DFT results

formula; space group; functional; result
C6H10AuCl; P4_1; r2SCAN+rVV10; "occupation n_5d per Au atom 9.4; gold 5d band centre (filled states only, valence band top at zero) -2.62 eV; occupation n_2p per C atom 3.2; occupation n_1s per H atom 0.7; hydrogen 1s band centre (filled states only, valence band top at zero) -5.22 eV; occupation n_3p per Cl atom 5.6"
C12H12MnN10O2S2; P2_1/c; r2SCAN+rVV10; "occupation n_3d per Mn atom 5.2; manganese 3d band centre (filled states only, valence band top at zero) -1.77 eV; occupation n_2p per C atom 2.2; carbon 2p band centre (filled states only, valence band top at zero) -6.42 eV; occupation n_2p per O atom 5.0; oxygen 2p band centre (filled states only, valence band top at zero) -5.90 eV"
Tl2Sn2Se3; C2/m; r2SCAN+rVV10; "occupation n_6s per Tl atom 1.8; Tl 6s-band center vs. EF (occupied states) -5.54 eV; occupation n_6p per Tl atom 1.2; occupation n_5s per Sn atom 1.8; Sn 5s-band center vs. EF (occupied states) -6.45 eV; occupation n_5p per Sn atom 1.8"
CoAu3Sn6; P2_1/c; r2SCAN; "occupation n_5p per Sn atom 2.6; Sn 5p-band center vs. EF (occupied states) -3.45 eV"
MoTe2O7; P2_1/c; r2SCAN; "occupation n_4d per Mo atom 3.4; molybdenum 4d band centre (filled states only, valence band top at zero) -4.09 eV; occupation n_5s per Te atom 1.4; tellurium 5s band centre (filled states only, valence band top at zero) -7.87 eV; occupation n_5p per Te atom 1.8; tellurium 5p band centre (filled states only, valence band top at zero) -4.22 eV"
Rb2CoPdO4; Amm2; r2SCAN+U; "occupation n_2p per O atom 5.0; oxygen 2p band centre (filled states only, valence band top at zero) -3.02 eV"
Sc6TeSe2S3; C2/m; r2SCAN; "occupation n_4p per Se atom 4.8; Se 4p-band center vs. EF (occupied states) -4.66 eV; occupation n_3p per S atom 4.7; S 3p-band center vs. EF (occupied states) -5.85 eV"
C16H15AgN4O3S; P-1; r2SCAN+rVV10; "occupation n_2p per N atom 3.1; nitrogen 2p band centre (filled states only, valence band top at zero) -5.59 eV; occupation n_1s per H atom 0.7; hydrogen 1s band centre (filled states only, valence band top at zero) -6.33 eV; occupation n_3p per S atom 1.3; sulfur 3p band centre (filled states only, valence band top at zero) -6.61 eV"